ferroelectric orthorhombic HfO2, Sc on the Hf site (ScHf), spin-polarized, total moment 2 μB at charge state +1 and 1 μB at charge state 0 / DD-r²SCAN (remark: the same atoms are lower as another defect; from an extrapolated curve; such barriers missed their lab check, and real ones can be far lower) / classical capture barrier from the configuration-coordinate curves (hole capture at charge 0): 0.01 eV / Marcus capture barrier (hole capture at charge 0): 0.02 eV
wurtzite GaN (P63mc, no. 186), complex of Li on the Ga site and the F interstitial (Li_Ga–F_i), spin-polarized, total moment 0 μB at charge state -1 and 1 μB at charge state -2 / DFT-HSE06 (remark: a lower electronic state was found; one vibration describes it poorly; such barriers missed their lab check, and real ones can be far lower) / classical capture barrier from the configuration-coordinate curves (electron capture at charge -1): 0.59 eV / classical capture barrier from the configuration-coordinate curves (hole capture at charge -2): 0.00 eV
β-Ga2O3 (C2/m, no. 12), O interstitial (O_i), total magnetic moment 1 μB for q = -1 and 0 μB for q = -2, metastable configuration at q = -2 / DFT-HSE06 (remark: one charge is never the lowest (negative U); such barriers missed their lab check, and real ones can be far lower) / classical capture barrier from the configuration-coordinate curves (electron capture at charge -1): 0.15 eV / Marcus capture barrier (electron capture at charge -1): 0.10 eV
hexagonal La2O3 (P-3m1), Fe on La's site, net spin 5 μB at charge 0 and 4 μB at charge -1 / DD-r²SCAN (remark: the carrier changes its orbital on the way; one vibration describes it poorly; the host also self-traps holes; such barriers missed their lab check, and real ones can be far lower) / classical capture barrier from the configuration-coordinate curves (hole capture at charge -1): 1.70 eV / Marcus capture barrier (hole capture at charge -1): 0.67 eV